Computed values

wurtzite AlN (space group P6₃mc), Y_Al-V_N associate, lowest formation energy configuration for each q / HSE06 (remark: not checked against measurements) / (+1/0) charge transition level above the VBM at -1.5% hydrostatic volume change 3.769 eV / (+1/0) charge transition level above the VBM at +1.5% hydrostatic volume change 3.747 eV / ε(+1/0) − E_VBM at -2% biaxial (001) strain 3.824 eV / ε(+1/0) − E_VBM at +2% biaxial (001) strain 3.680 eV / thermodynamic transition level (+1/0) relative to the valence band maximum, uniaxial stress along [100] giving -1% strain, energetically preferred orientation 3.760 eV / thermodynamic transition level (+1/0) relative to the valence band maximum, uniaxial stress along [100] giving +1% strain, energetically preferred orientation 3.734 eV
4H-SiC (space group P6₃mc), Nb_Si center, lowest formation energy configuration for each q / HSE06 (remark: not checked against measurements) / (0/-1) charge transition level above the VBM at -1.5% hydrostatic volume change 2.830 eV / (0/-1) charge transition level above the VBM at +1.5% hydrostatic volume change 2.778 eV / ε(0/-1) − E_VBM at -2% biaxial (001) strain 2.846 eV / ε(0/-1) − E_VBM at +2% biaxial (001) strain 2.609 eV / thermodynamic transition level (0/-1) relative to the valence band maximum, uniaxial stress along [100] giving -1% strain, energetically preferred orientation 2.782 eV / thermodynamic transition level (0/-1) relative to the valence band maximum, uniaxial stress along [100] giving +1% strain, energetically preferred orientation 2.764 eV
α-quartz GeO2 (space group P3121), F on O's site next to Y on Ge's site, in its lowest form at each charge / HSE06 (remark: the supercell may bias an open shell's anisotropy; not checked against measurements) / (+1/0) charge transition level above the VBM at -1.5% hydrostatic volume change 1.219 eV / (+1/0) charge transition level above the VBM at +1.5% hydrostatic volume change 1.151 eV / ε(+1/0) − E_VBM at -2% biaxial (001) strain 1.186 eV / ε(+1/0) − E_VBM at +2% biaxial (001) strain 1.130 eV / thermodynamic transition level (+1/0) relative to the valence band maximum, uniaxial stress along [100] giving -1% strain, energetically preferred orientation 1.203 eV / thermodynamic transition level (+1/0) relative to the valence band maximum, uniaxial stress along [100] giving +1% strain, energetically preferred orientation 1.187 eV
monoclinic HfO₂ (space group P2₁/c), Nb_Hf-Si_Hf associate, lowest formation energy configuration for each q / HSE06 (remark: the supercell may bias an open shell's anisotropy; its two charges lie on unlike sites or axes; not checked against measurements) / (0/-1) charge transition level above the VBM at -1.5% hydrostatic volume change 4.374 eV / (0/-1) charge transition level above the VBM at +1.5% hydrostatic volume change 4.503 eV / ε(0/-1) − E_VBM at -2% biaxial (001) strain 4.278 eV / ε(0/-1) − E_VBM at +2% biaxial (001) strain 4.704 eV / thermodynamic transition level ε(0/-1) relative to the valence band maximum, uniaxial stress along [100] giving -1% strain 4.398 eV / thermodynamic transition level ε(0/-1) relative to the valence band maximum, uniaxial stress along [100] giving +1% strain 4.472 eV
ordered Hf₀.₅Zr₀.₅O₂ (space group Pc), Mg_Hf-Ta_Hf associate, ordered phase of the alloy, minimum-energy defect configuration at each q / HSE06 (remark: the supercell may bias an open shell's anisotropy; its two charges lie on unlike sites or axes; not checked against measurements) / (-1/-2) charge transition level above the VBM at -1.5% hydrostatic volume change 5.056 eV / (-1/-2) charge transition level above the VBM at +1.5% hydrostatic volume change 4.949 eV / ε(-1/-2) − E_VBM at -2% biaxial (001) strain 5.071 eV / ε(-1/-2) − E_VBM at +2% biaxial (001) strain 4.945 eV / thermodynamic transition level ε(-1/-2) relative to the valence band maximum, uniaxial stress along [100] giving -1% strain 4.976 eV / thermodynamic transition level ε(-1/-2) relative to the valence band maximum, uniaxial stress along [100] giving +1% strain 5.018 eV
zinc-blende ZnSe, Li_Zn-V_Se associate, lowest formation energy configuration for each q / HSE06 (remark: not checked against measurements) / (+1/-1) charge transition level above the VBM at -1.5% hydrostatic volume change 1.725 eV / (+1/-1) charge transition level above the VBM at +1.5% hydrostatic volume change 1.935 eV / (+1/-1) transition level above the valence band maximum under -2% biaxial (001) in-plane strain, for the lowest-energy orientation 1.623 eV / (+1/-1) transition level above the valence band maximum under +2% biaxial (001) in-plane strain, for the lowest-energy orientation 1.837 eV / thermodynamic transition level (+1/-1) relative to the valence band maximum, uniaxial stress along [110] giving -1% strain, energetically preferred orientation 1.741 eV / thermodynamic transition level (+1/-1) relative to the valence band maximum, uniaxial stress along [110] giving +1% strain, energetically preferred orientation 1.837 eV
diamond cubic Si, Se_Si-V_Si associate, lowest formation energy configuration for each q / HSE06 (remark: the spin is unsure) / (0/-1) charge transition level above the VBM at -1.5% hydrostatic volume change 0.986 eV / (0/-1) charge transition level above the VBM at +1.5% hydrostatic volume change 1.077 eV / (0/-1) transition level above the valence band maximum under -2% biaxial (001) in-plane strain, for the lowest-energy orientation 0.759 eV / thermodynamic transition level (0/-1) relative to the valence band maximum, uniaxial stress along [110] giving -1% strain, energetically preferred orientation 0.883 eV / thermodynamic transition level (0/-1) relative to the valence band maximum, uniaxial stress along [110] giving +1% strain, energetically preferred orientation 1.005 eV
rhombohedral perovskite LaAlO₃, Mn_Al center, lowest formation energy configuration for each q / HSE06 (remark: rough, as the host's stress is far from linear; the supercell may bias an open shell's anisotropy; not checked against measurements) / (0/-1) charge transition level above the VBM at -1.5% hydrostatic volume change 3.718 eV / (0/-1) charge transition level above the VBM at +1.5% hydrostatic volume change 3.440 eV / ε(0/-1) − E_VBM at +2% biaxial (001) strain 3.173 eV / thermodynamic transition level (0/-1) relative to the valence band maximum, uniaxial stress along [100] giving -1% strain, energetically preferred orientation 3.563 eV / thermodynamic transition level (0/-1) relative to the valence band maximum, uniaxial stress along [100] giving +1% strain, energetically preferred orientation 3.527 eV
cubic diamond (C), Al_C-S_C associate, lowest formation energy configuration for each q / HSE06 / (0/-1) charge transition level above the VBM at -1.5% hydrostatic volume change 4.542 eV / (0/-1) charge transition level above the VBM at +1.5% hydrostatic volume change 4.468 eV / (0/-1) transition level above the valence band maximum under -2% biaxial (001) in-plane strain, for the lowest-energy orientation 4.326 eV / (0/-1) transition level above the valence band maximum under +2% biaxial (001) in-plane strain, for the lowest-energy orientation 3.929 eV / thermodynamic transition level (0/-1) relative to the valence band maximum, uniaxial stress along [110] giving -1% strain, energetically preferred orientation 4.412 eV / thermodynamic transition level (0/-1) relative to the valence band maximum, uniaxial stress along [110] giving +1% strain, energetically preferred orientation 4.243 eV